Calculated properties

compound	case	theory	remark	result
anatase titanium(IV) oxide	Gd substitutional on Ti	DFT-HSE06	the host's gap is unsure; not checked against measurements; 4f levels left out	E(2+/+) - E_VBM 0.89 eV; E_CBM - E(2+/+) 2.79 eV; E(+/−) - E_VBM 1.18 eV; E_CBM - E(+/−) 2.50 eV
Ga-site-doped InGaZnO4 (R3m, Lu/(Lu + Ga) = 6.25 at.%, N_Lu = 7.7×10²⁰ cm⁻³)	Ga/Zn layer-ordered crystal, periodic neutral dopants, pristine r2SCAN cell, no SOC	TASK on r2SCAN geometries	the same calculation in HSE06 missed its lab check	calculated doping-induced band gap change between the host-like band edges 0.060 eV
clean, dimerized Si0.5Ge0.5(100) with p(2x2) dimer buckling	In atom (in CH3In; bonded to C, and to Si and Ge of the surface) of reacted InMe3 (split into CH3In (on Ge and Si), CH3 (on Ge) and CH3 (on Si)), 0.82 nm⁻² coverage	r2SCAN on r2SCAN+rVV10 geometries	one random arrangement of the alloy; other products may be lower	In Bader charge (ground state) 0.71 e; QTAIM charge of In in the presence of the core hole, including the hole's charge 0.78 e; increase in the adsorbate's Bader electron population with the core hole (an overestimate of the charge transfer) 0.74
anatase-based superlattice with TiO2 and ZrO2 layers parallel to the (001) plane	5 + 1 cation monolayers per repeat, stress-free, C2, a ≤ b along the ideal anatase cell	DFT-PBEsol	not checked against measurements	a 3.810 angstrom; unit cell parameter b 3.810 angstrom; c lattice parameter 9.742 angstrom; volume per f.u. 35.35 Å³; maximum angular distortion of the unit cell from 90° 0.1 °